Co$_{2}$SrGe$_{2}$ (space group No. 139) / DFT-r2SCAN / phonon cut-off frequency ν$_{max}$: 272 1/cm / phonon band center: 171 1/cm / T$_{D}$ derived from the average phonon frequency: 327 K / max. phononic bandgap width: 0 1/cm / zero-point vibrational energy: 31.7 meV/atom / heat capacity per unit mass at constant volume and 298 K: 0.334 J/g·K
K2NaCo(NO2)6 (space group Fm-3) / r2SCAN+U / average on-site IFC (K): 28 N/m / average on-site IFC (Na): 21 N/m / average on-site IFC (Co): 489 N/m / average on-site IFC (N): 778 N/m / average on-site IFC (O): 384 N/m